compound; system; method; remark; result
hydroxylated monoclinic ZrO₂(001) with 7.5 μ-OH per nm², after adsorbing 3.7 HCl/nm²; surface unit cell of 1.07 nm²; r2SCAN+rVV10; -; "average Bader charge, before surface modification, on surface Zr atoms that receive 1 added Cl 2.65 e; mean atoms-in-molecules (AIM) Bader charge after the modification for surface Zr having 1 added Cl in its coordination shell 2.68 e; mean d(Zr–O) of intact back bonds, pre-modification, surface Zr receiving 1 added Cl 2.110 Å; average backbond length to O after the modification for surface Zr bound to 1 of the added Cl (intact backbonds only) 2.153 Å"
ZrN (100) surface, bare before adsorption, with 4.8 × 10¹⁴ I atoms/cm² adsorbed; surface unit cell of 0.84 nm²; r2SCAN+rVV10; -; "average Bader charge, before surface modification, on surface Zr atoms that receive 1 added I 1.99 e; mean atoms-in-molecules (AIM) Bader charge after the modification for surface Zr having 1 added I in its coordination shell 2.16 e; mean d(Zr–N) of intact back bonds, pre-modification, surface Zr receiving 1 added I 2.268 Å; average backbond length to N after the modification for surface Zr bound to 1 of the added I (intact backbonds only) 2.303 Å"
bare Rh(100) following bromine adsorption, 13.9 × 10¹⁴ cm⁻² Br added; surface unit cell of 1.15 nm²; r2SCAN+rVV10; "a rebuilt layer, which a real surface needn't reach; its electronic state is in doubt"; "mean Bader charge before the modification, lifted surface Rh bonded to 5 Br of the added atoms -0.04 e; post-modification mean Bader charge, lifted surface Rh bonded to 5 added Br 0.61 e"
bare Ru(101̄0) following hydrogen adsorption, 17.4 × 10¹⁴ cm⁻² H added; surface unit cell of 0.92 nm²; r2SCAN+rVV10; r2SCAN+rVV10's magnetism here may be an artefact; "average Bader charge, before surface modification, on surface Ru atoms that receive 2 added H -0.03 e; mean atoms-in-molecules (AIM) Bader charge after the modification for surface Ru having 2 added H in its coordination shell 0.15 e; initial mean bond distance to back-bonded Ru neighbors, intact bonds, for surface Ru that takes up 2 added H 2.642 Å; ⟨d(Ru–Ru)⟩ of the intact back bonds after modification for surface Ru bonded to 2 of the added H atoms 2.647 Å"